First-principles data

orthorhombic PtCo2Ti3GeSi2 (space group No. 38); PBEsol; average distance between Pt and its 12 nearest neighbours 2.717 angstrom